Q: What does r2SCAN give for trigonal Na₂FeO₂ (No. 164) (remark: not the ground state)?
A: The electronic density of states near the Fermi level (within about 0.2 eV) is 0.386 states/eV per atom, the spin polarisation near the Fermi level is -79.97 % and the max. atomic spin moment ms is 3.971 μ_B.

Task: estimate the r2SCAN result for tetragonal Zr₇Au (No. 123) (on the lattice of Nb7Au).
Answer: electronic density of states near the Fermi level (within about 0.2 eV) 0.831 states/eV per atom

Task: estimate the LDA result for rhombohedral Mg₂Cu₃S₄Te (No. 160) (-1.5% uniaxial strain along [0001]).
Answer: electronic density of states near the Fermi level (within about 0.2 eV) 0.624 states/eV per atom, strain energy Es 1.429 meV per atom and σ_uniaxial (tensile > 0) -1.352 GPa

Task: estimate the PBEsol result for HfPd2In (Fm-3m).
Answer: electronic density of states near the Fermi level (within about 0.2 eV) 0.580 states/eV per atom and average Fermi velocity 4.611 10⁵ m/s

Task: estimate the r²SCAN+SOC result for trigonal Ga₃AsSb₂ (No. 156) (at 2 GPa).
Answer: electronic density of states near the Fermi level (within about 0.2 eV) 0.016 states/eV per atom

Task: estimate the PBEsol result for orthorhombic Sc₃Se (No. 63).
Answer: electronic density of states near the Fermi level (within about 0.2 eV) 1.030 states/eV per atom, isotropic shear modulus μ (Hill approximation) 44.64 GPa, VRH Young's modulus 111.7 GPa, ν_VRH 0.251, polycrystalline longitudinal sound velocity 5.570 km/s and isotropic aggregate VS 3.213 km/s

Task: estimate the r2SCAN result for hexagonal MnCuGa (No. 194) (+1.6% biaxial strain in the (11-20) plane).
Answer: electronic density of states near the Fermi level (within about 0.2 eV) 0.487 states/eV per atom, spin polarisation near the Fermi level -54.57 %, max. atomic spin moment ms 3.869 μ_B, strain energy Es 4.544 meV per atom and average in-plane normal stress (+ tensile, − compressive) 3.060 GPa

Task: estimate the LDA result for rhombohedral Zr₂CO (No. 166) (+0.5% uniaxial strain along [0001]).
Answer: electronic density of states near the Fermi level (within about 0.2 eV) 0.300 states/eV per atom and average Fermi velocity 6.530 10⁵ m/s

Q: What does r²SCAN-L give for rhombohedral NbP (No. 160)?
A: The electronic density of states near the Fermi level (within about 0.2 eV) is 0.735 states/eV per atom and the average Fermi velocity is 3.463 10⁵ m/s.

Q: What does mBEEF give for rhombohedral LaPd₂Al (No. 166)?
A: The electronic density of states near the Fermi level (within about 0.2 eV) is 0.564 states/eV per atom and the average Fermi velocity is 5.310 10⁵ m/s.

Task: estimate the LDA result for tetragonal SrPtPdGa₂ (No. 119).
Answer: electronic density of states near the Fermi level (within about 0.2 eV) 0.494 states/eV per atom

Q: What does HSE06 give for orthorhombic Ca₂PdNiZn (No. 44) (+1.5% biaxial strain in the (001) plane)?
A: The electronic density of states near the Fermi level (within about 0.2 eV) is 0.353 states/eV per atom, the strain energy Es is 2.711 meV per atom and the average in-plane normal stress (+ tensile, − compressive) is 1.341 GPa.

Q: What does HSE03 give for BaZnAlSi2 (I-4m2)?
A: The electronic density of states near the Fermi level (within about 0.2 eV) is 0.352 states/eV per atom.

Task: estimate the PBEsol result for tetragonal Pt₅ZnSe (No. 123).
Answer: electronic density of states near the Fermi level (within about 0.2 eV) 0.391 states/eV per atom, isotropic shear modulus μ (Hill approximation) 54.66 GPa, VRH Young's modulus 149.8 GPa, C11 262.1 GPa, C12 198.5 GPa and C13 157.8 GPa

Task: estimate the MS2 result for tetragonal TaNbAl₆ (No. 123) (on the lattice of TaNbW6).
Answer: electronic density of states near the Fermi level (within about 0.2 eV) 1.012 states/eV per atom

Task: estimate the LDA result for tetragonal MgPdGa (No. 107).
Answer: electronic density of states near the Fermi level (within about 0.2 eV) 0.276 states/eV per atom and average Fermi velocity 8.658 10⁵ m/s